DFT results

C12H15Cl3NO5P (P21)
functional: r2SCAN+rVV10
calculated band gap: 4.12 eV

Tl2Ba4O6(CO3) (Cm)
functional: DFT-r2SCAN
energy above the hull (EAH): 0.0 meV/atom
cohesive energy (E_coh): 4.96 eV/atom
density: 6.64 g/cm3
spin-orbit-corrected formation energy per atom: -2.111 eV/atom

BaIn2Se4 (Cccm)
functional: r2SCAN+rVV10
K/μ: 1.81
longitudinal wave velocity: 3.18 km s⁻¹
v_t: 1.80 km s⁻¹
v_m: 2.00 km s⁻¹
Debye temp.: 189 K
minimum phonon thermal conductivity: 0.38 W m-1 K-1

Ag3La4Sb8 (I-42m)
functional: r2SCAN+rVV10
DOS at the Fermi level (SOC included): 0.35 per eV per atom

Cr30U2P19 (P-6)
functional: DFT-r2SCAN
average volume per atom: 13.1 Å³ per atom

CuScGe (Pnma)
functional: DFT-r2SCAN
average atomic basin volume of scandium from Bader analysis: 11.3 Å3
average atomic basin volume of copper from Bader analysis: 15.0 Å3
average atomic basin volume of germanium from Bader analysis: 22.4 Å3

PaInMg2O6 (R3)
functional: DFT-HSE06
calculated band gap: 5.02 eV

Li3SbO3 (I-43m)
functional: DFT-r2SCAN
ΔE_f: -1.89 eV/atom